First-principles data

PBEsol run on Ca2ZnO3 (P-3m1, #164), with the lattice vectors of Ca2CdO3 finished: calculated direct gap Eg,dir = 2.594 eV
r2SCAN run on Ag2MnI6 (Fm-3m, #225) finished: density of states within about 0.2 eV of the Fermi energy = 0.381 states/eV per atom, spin polarisation in the vicinity of the Fermi level = 26.72 %, highest spin moment of any atom = 3.648 μB
PBEsol run on In4AuSb5 (R-3m), on the lattice of In4GaSb5 finished: calculated bandgap = 0.00 eV
r2SCAN run on LaScPtNiZn4 (Amm2, #38) finished: atomic volume = 17.8 Å^3/atom
revPBE0 run on Ir4As4TeS3 (R3, #146) finished: photon energy at which the absorption coefficient reaches 10 μm⁻¹ = 3.440 eV, optical reflectivity at a wavelength of 589 nm = 32.51 %, n(589 nm) = 3.653, imaginary refractive index (589 nm) = 0.000, n(193 nm) = 2.905, imaginary refractive index (193 nm) = 2.805
HSE06 run on V4AuAlC2 (P-6m2, #187) finished: calculated bandgap = 0.00 eV
r2SCAN run on HfSn3O8 (P422, #89) finished: photon energy at which the absorption coefficient reaches 10 μm⁻¹ = 3.825 eV, optical reflectivity at a wavelength of 589 nm = 14.82 %, n(589 nm) = 2.252, imaginary refractive index (589 nm) = 0.001, n(193 nm) = 2.201, imaginary refractive index (193 nm) = 0.844
r2SCAN run on Mg3SiO (Pm-3m, #221) finished: ρ = 2.671 g/cm³, mean nearest-neighbour distance = 2.260 Å, unit cell dimension a = 4.174 Å, mean distance d_avg of the 2 nearest atoms from the Mg site = 2.087 Å